First-principles data

interstitial H in amorphous Sn-Zn oxide (Sn:Zn = 1:2), 154-atom sample no. 1, Fermi level at the conduction band minimum, against ½H2; HSE06 hybrid DFT (remark: a learned potential made the glass; not checked against measurements); E<sub>form</sub> (q = +1, most stable site) -1.20 eV; formation energy of the charge -1 defect at its most stable site, with only hydrides counted in the -1 state 0.38 eV